Computed values

crystal & functional & remark & result \\
\hline
Rb$_2$O(110) contacted by Ti$_5$Si$_4$(101), coincidence cell 2 & r2SCAN+rVV10 with HSE06 band edges & this method failed a lab check: a barrier's change between two metals on one substrate & electron barrier 0.714 eV; hole barrier 2.03 eV \\
film of Cd(0001) on Y$_2$O$_3$(110) & r2SCAN+rVV10 & - & shortest distance across 2.30 Å; interface dipole 1.62 eV \\
Fm-3m Pt(111) on Cmcm MgTi2O5(001) & r2SCAN+rVV10 & this method failed a lab check: work of separation & work of separation 1.17 J/m² \\
LiI(100) contacted by LiGa(110) & r2SCAN+rVV10 with HSE06 band edges & this method failed a lab check: a barrier's change between two metals on one substrate & electron barrier 2.04 eV; hole barrier 2.93 eV \\
rhombohedral CuAlO$_2$(01$\bar{1}$2) on a SiGe(110) substrate & r2SCAN+rVV10 with HSE06 band edges & - & valence offset (film less substrate) -1.47 eV; conduction offset (film less substrate) 1.02 eV \\
I4/mmm NbGa3(001) on F-43m ZnS(100) & r2SCAN+rVV10 & this method failed a lab check: work of separation & work of separation 1.68 J/m² \\
Pm-3m BaSnO3(100) on P4mm BaTiO3(100) & r2SCAN+rVV10 & - & work of separation 2.77 J/m²; shortest distance across 1.98 Å; interface dipole -3.12 eV \\
film of Mo(110) on NiSi(011), coincidence cell 2 & r2SCAN+rVV10 & - & work of separation 3.95 J/m²; shortest distance across 2.34 Å; contact potential -0.105 eV \\